DFT results

At the rev-vdW-DF2 level, a single Ta adatom on Si(100)-(2×1), with one H on each dimer atom (including any reaction with the surface) (remark: the same calculation in r2SCAN+rVV10 missed its lab check; it reacts with the surface, and a lower structure may well be missing) shows a binding energy against the free atom (positive if bound) of 5.02 eV. According to r2SCAN+rVV10, the reaction Hf(OtBu)4 → C16H35HfO4* + H* (by C-H scission; Hf(OtBu)4 = tetrakis(tert-butoxo)hafnium) at a full inhibitor layer of trimethoxy(propyl)silane (bound by Si(nPr)(OMe)3 → SiC5H13O2* + CH2O* + ½ H2; 2.0 per nm²) on pristine W(110) (cell footprint 1.48 nm²) (remark: not checked against measurements; an unconfirmed saddle; the inhibitors move aside, over an unknown barrier) has a transition-state energy (relative to the separated reactants) of 0.99 eV, an activation barrier (from the adsorbed state) of 2.06 eV and a shift of the transition-state energy by the inhibitor (inhibited less uninhibited surface, each at its best site) of 3.90 eV. At the ωB97M-V//ωB97X-D3(BJ) level, gaseous CF2ICF2 (remark: not checked against measurements) shows an adiabatic ionization energy of 8.46 eV. According to ωB97M-V//ωB97X-D3(BJ), the CN⁻ + F dissociation channel of isolated FCN⁻ (parent molecule: cyanogen fluoride) (remark: not checked against measurements) has a dissociation energy at 0 K of 1.69 eV. At the DD-r2SCAN level, W$_\text{Hf}$ in m-hafnium(IV) oxide (total spin moment of 2 μB in the -2 charge state and 1 μB in the -3 charge state, with a metastable structure in the -2 charge state) (remark: one charge is never the lowest (negative U); the same atoms are lower as another defect; such values missed their lab check) shows a relaxation energy (charge -2, from the geometry of charge -3) of 1.39 eV. According to HSE06 on r2SCAN geometries, a Zn atom (neighbours O at 1.96, 2.00 and 2.09 Å; H at 1.64 Å; nearest metal Zn at 2.81 Å; 1.64 Å from the defect) at an O vacancy holding one H (charge 0; as H on metal; the missing O was bonded to 1 In and 2 Zn; nearest metals Zn at 1.8 Å, Zn at 1.8 Å, In at 2.6 Å, Ga at 3.3 Å and Ga at 3.7 Å) in amorphous In-Ga-Zn oxide (In:Ga:Zn = 1:2:1) (remark: a learned potential made the glass; this form is never the stable one in HSE06) has a net s spin on the atom (in its PAW sphere) of 0.010 electrons, a net p spin on the atom (in its PAW sphere) of 0.008 electrons and a net d spin on the atom (in its PAW sphere) of 0.001 electrons. According to PBEsol ΔSCF on r2SCAN+rVV10 geometries, a C atom (bonded to 3 H and C; one of 6 alike) of intact adsorbed SiH2(NHtBu)2 on bare α-Al$_{2}$O$_{3}$ (0001) substrate (θ = 0.73 nm⁻²) (remark: its lab check passed, but had no case like this; partly dissociated, with a bond stretched by over 18%; a bond of the surface opens) has a core-level C 1s binding energy (from the vacuum level of the adsorbate-free surface, calibrated to one measured line) of 289.73 eV. According to rev-vdW-DF2//r2SCAN+rVV10, the reaction HfCl4 → HfCl3* + Cl* on pristine Cu(100) (cell footprint 1.01 nm²) (remark: r2SCAN+rVV10 missed its lab check on barriers) has an activation barrier (from the adsorbed state) of 0.28 eV and a transition-state energy (relative to the separated reactants) of -0.81 eV. At the HSE06 level, the N_O-H complex near the amorphous Al$_{2}$O$_{3}$/bixbyite In$_{2}$O$_{3}$(001) interface (at a depth of 2.5 Å from interface 1 in bixbyite In$_{2}$O$_{3}$) (remark: one site in one model; a metastable level; the passivant doesn't stay bonded at the defect; its depth differs with its charge; this method missed its lab check) shows a transition level above valence band of bixbyite In2O3 (+2/+1) of 0.54 eV. According to LAK on r2SCAN geometries, an In atom (bonded to 5 O at 2.07 to 2.20 Å) in amorphous InGaZnO4 of low density (5.24 g/cm³) (defect-free, quenched sample 7) (remark: such values missed their lab check, which had only other elements; a learned potential made the glass) has a quadrupole coupling C_Q of ¹¹⁵In of -85 MHz. At the LAK on r2SCAN geometries level, an In atom (bonded to 6 O at 2.03 to 2.30 Å) in indium zinc oxide (amorphous, 5 In per 1 Zn) (no defects, quench #1) (remark: such values missed their lab check, which had only other elements; a learned potential made the glass) shows a quadrupole coupling C_Q of ¹¹⁵In of -259 MHz. According to r2SCAN-D4//ωB97X-D3(BJ), dissociative ionization of gaseous CaCl by electron impact to form Ca⁺ + Cl + 2 e⁻ (remark: not checked against measurements) has a thermochemical threshold energy at 0 K of 10.41 eV. According to r2SCAN+rVV10, Ru grown pseudomorphically on Mo(100) (remark: this method missed its lab check on wetting; the slab's magnetism may be an artefact) has an energy per atom to add monolayer 1 from the unstrained bulk metal (negative if it wets) of -0.47 eV, an energy per atom to add monolayer 2 from the unstrained bulk metal of 0.92 eV, an energy per atom to add monolayer 3 from the unstrained bulk metal of 0.44 eV, a change in surface energy from the first monolayer, against the bulk metal of -0.76 J/m², a binding energy per atom of the first monolayer against free atoms (positive if bound) of 7.14 eV and an energy per atom to bury the first monolayer under the substrate's top layer of 0.89 eV. At the CCSD(T)//ωB97X-D3(BJ) level, the gas-phase abstraction SiH2I2 + Cl → SiHI2 + HCl (remark: the same calculation in ωB97M-V missed its lab check on activation energies; a lower saddle may exist; its basis overbinds saddles with such heavy atoms, so the barrier is probably too low) shows an activation enthalpy at 298 K (from separated reactants, doublet path) of -2.2 kJ/mol. According to RPBE//rev-vdW-DF2, the reaction CHOH* → HCO* + H* on Si-terminated hexagonal MoSi2(10-11) (remark: not checked against measurements) has a reaction energy (each species adsorbed separately) of -0.36 eV. At the r2SCAN+rVV10 level, a Si dangling bond (backed by two N and one O) near the interface of Si2N2O on Si(001) (3.5 Å into the amorphous Si2N2O from interface 1, total charge 0, reaction: Si• + HCl → Si-Cl + H) (remark: one path at one site in one model; an end point may not be fully relaxed; the products have a lower arrangement; not checked against measurements) shows an energy of the final state relative to the neutral dangling bond alone and HCl in the gas of 0.77 eV. At the r2SCAN level, monoclinic (P21/c) Hf0.5Zr0.5O2 with Ce on 6.25% of the cation sites (clamped to the polar phase's (111) plane at +3% biaxial strain, in its own lowest orientation, one quasi-random Hf15Zr15Ce2O64 cell) (remark: not checked against measurements) shows a mean static permittivity (at fixed strain) of 21.5, a static permittivity normal to the film (at fixed strain, with its long axis at about 55° to the film's normal, its twofold axis at about 55° to the film's normal and the normal within its obtuse angle) of 21.7, a mean optical permittivity of 4.96, a lowest principal static permittivity (at fixed strain) of 17.7, a middle principal static permittivity (at fixed strain) of 22.4 and a highest principal static permittivity (at fixed strain) of 24.4. At the CCSD(T)//PBE0-D3(BJ) level, the gas-phase reaction As(NMe2)2 → As(NMe2) + NMe2 (remark: not checked against measurements; a ground state's spin is unsure) shows a bond dissociation enthalpy at 298 K of 233.2 kJ/mol. At the HISS level, near-interfacial O_i defect in an a-HfO$_{2}$/a-InGaZnO$_{4}$ stack (0.5 Å into the amorphous HfO2 from interface 1, bonded to 1 O + 1 Zn at charge +2, bonded to 1 Hf + 1 In + 1 Zn at charge -2) (remark: one site in one model; the glass itself may hold the carrier; a broken-symmetry spin state; its depth differs with its charge; the same calculation in HSE06 missed its lab check) shows a transition level above valence band of amorphous InGaZnO4 (+2/+1) of 0.87 eV. At the RPBE level, Nb$_\text{Ru}$ in B2 ruthenium monoaluminide (Pm$\bar{3}$m) (remark: not checked against measurements) shows an isotropic principal value of the elastic dipole (positive if it expands the crystal) of 8.7 eV. According to HSE06-D3(BJ)//r2SCAN+rVV10, the etch step (*CH2)(*O)2SiF + HCl(g) → (*CH2)(*O)SiClF + *OH (HCl breaking the Si-O back bond; CH2 in place of one of the site's O neighbours) on α-cristobalite SiO$_{2}$(101) at a single-silanol coverage of 4.9 groups/nm² (computational cell spanning 1.63 nm² in the surface plane) has a computed gap of the thin slab with its surface states (before the step) of 7.74 eV, a highest occupied level of the slab (before the step, relative to vacuum) of -9.10 eV, a lowest unoccupied level of the slab (before the step, relative to vacuum) of -1.35 eV, a computed gap of the thin slab with its surface states (at the transition state) of 7.26 eV and a computed gap of the thin slab with its surface states (with the products adsorbed) of 7.49 eV. At the r2SCAN level, AlN with 8.33% cation-site B doping in the layered-hexagonal (h-BN-type) phase, layers held planar (film constrained in plane to the (0001) net of the wurtzite phase, equibiaxial strain +2%, alloy modeled by one Al$_{44}$B$_{4}$N$_{48}$ SQS) (remark: not checked against measurements) shows an energy relative to the wurtzite film of 289.8 meV per formula unit. According to r2SCAN+rVV10, CF$_{2}$(ads) on clean Al(111) (molecular adsorption, coverage 0.91 nm⁻²) (remark: at best metastable, as a reacted form is lower in r2SCAN+rVV10) has a work function change on adsorption of 0.39 eV. According to r2SCAN-D4//ωB97X-D3(BJ), the reaction AcOH(g) + e⁻ → OAc⁻(g) + H(g) (parent molecule: acetic acid) (remark: not checked against measurements) has a thermochemical threshold energy at 0 K of 1.37 eV. According to r2SCAN-D4/SMD//B3LYP-D4, the aqueous cleavage of the Si-O bond of Si(OH)3-OAl(OH)3⁻ (a cluster model of a silicate of Al) by HF (with 3 extra explicit water molecules and 1 M etchant, via an associative route) (remark: this method missed its lab check; includes the metal's uptake of water; the metal may hold too few waters; forms with a further bridge, which can be much lower, were left out) has a Gibbs energy of the reactant complex relative to the separated reactants (25 °C) of -14.0 kJ/mol, a Gibbs energy of the first transition state relative to the separated reactants (Si-F forms, 25 °C) of 35.5 kJ/mol, a Gibbs energy of the first intermediate relative to the separated reactants (adduct, 25 °C) of 29.9 kJ/mol, a Gibbs energy of the second transition state relative to the separated reactants (2 H transfers, 25 °C) of 41.1 kJ/mol, a Gibbs energy of the second intermediate relative to the separated reactants (adduct, 25 °C) of 12.7 kJ/mol and a Gibbs energy of the third transition state relative to the separated reactants (Si-O breaks, 25 °C) of 18.0 kJ/mol. According to HSE06, a nearest-neighbor C$_\text{N}$–P$_\text{Si}$ pair in β-trisilicon tetranitride (charge -1, spin 1/2, on the N site with 3 Si at a mean 1.74 Å, about Cs symmetry, nucleus: P with 1 C at 1.71 Å and 3 N at 1.73 to 1.82 Å, part of the defect and with the most spin) (remark: this charge is never the stable one; the isotropic part lacks core polarization) has a principal ³¹P hyperfine value (smallest in size) of 2750 MHz, a principal ³¹P hyperfine value (middle in size) of 2797 MHz and a principal ³¹P hyperfine value (largest in size) of 3110 MHz. At the r2SCAN+rVV10 level, initially unpassivated InP(110) with hydrogen adsorbed to an areal density of 10.9 atoms/nm² (simulation cell with a 1.47 nm² cross-section parallel to the surface) (remark: a rebuilt layer, which a real surface needn't reach; from a provisional projection) shows a mean ICOHP of the intact back bonds to P before the modification (surface In bonded to 1 H of the added atoms) of -4.89 eV and a mean ICOHP of the intact back bonds to P after the modification (surface In bonded to 1 H of the added atoms) of -4.23 eV. At the transition-state theory on r2SCAN+rVV10 level, the reaction Ru(EtCp)2 → C14H17Ru* + H* (by C-H scission; Ru(EtCp)2 = bis(ethylcyclopentadienyl)ruthenium) at a full inhibitor layer of butanal (bound by butanal → C4H7O* + ½ H2; 5.9 per nm²) on bare Mo(110) (1.54 nm² cell, gas at 10 Pa) (remark: not checked against measurements; a higher saddle may lie on the way; the inhibitors move aside, over an unknown barrier; with estimated vibrations) shows a Arrhenius activation energy of the reaction from the adsorbed state (250 °C) of 2.58 eV, a log10 of the prefactor of the reaction from the adsorbed state in s⁻¹ (250 °C) of 12.9, a log10 of the rate constant of the reaction from the adsorbed state in s⁻¹ (250 °C) of -11.9, a log10 of the reverse rate constant in s⁻¹ (250 °C) of 6.6 and a log10 of the reaction probability per collision (250 °C) of -25.3. At the r2SCAN level, an O atom (bonded to 4 In; 3.51 Å from the defect) at interstitial H (charge +1; as a hydroxyl; nearest metals Zn at 2.4 Å, Zn at 2.5 Å, In at 2.6 Å, In at 2.7 Å and In at 2.9 Å) in indium zinc oxide (amorphous, 2 In per 1 Zn) (remark: not checked against measurements; a learned potential made the glass; without the cell's charged background, about 0.2 eV higher per unit of positive charge; with the core hole its sign may differ) shows an initial-state O 1s binding-energy shift (relative to its element's mean in the defect-free film) of 0.84 eV and an initial-state O 1s binding-energy shift (relative to the same atom without the defect) of 0.10 eV. At the scalar-relativistic PBE0 level, an isolated pair of neutral Sc and Kr atoms (lowest electronic state found, relative to the separate atoms) (remark: not checked against measurements) shows an interaction energy (2 Å apart) of 3.668 eV, an interaction energy (2.2 Å apart) of 1.830 eV, an interaction energy (2.4 Å apart) of 0.968 eV, an interaction energy (2.6 Å apart) of 0.561 eV, an interaction energy (2.8 Å apart) of 0.353 eV and an interaction energy (3 Å apart) of 0.232 eV. According to r2SCAN, an O atom (neighbours Zn at 1.94 Å (which has 4 O), In at 2.08 Å (5 O), In at 2.13 Å (5 O); 2.63 Å from the defect) at an O vacancy holding two H (charge 0; as two H on metals; the missing O was bonded to 4 In; nearest metals In at 1.9 Å, In at 2.2 Å, In at 2.4 Å, In at 2.4 Å and Ga at 3.4 Å) in In-Ga-Zn oxide (amorphous, 3:1:2 metal atomic ratio) (remark: such values missed their lab check; a learned potential made the glass) has a quadrupole coupling C_Q of ¹⁷O of 5.41 MHz and a field-gradient asymmetry η of 0.36. At the r2SCAN level, crystalline silicon (Fd-3m) doped to 1.5×10²¹ cm⁻³ with substitutional carbon (3.12 atomic percent) (host at its undoped r2SCAN lattice constants, with an ordered array of neutral impurities) shows a mean linear lattice strain if the cell were freed of -1.244 % and a linear lattice strain per dopant density of -8.03 Å³.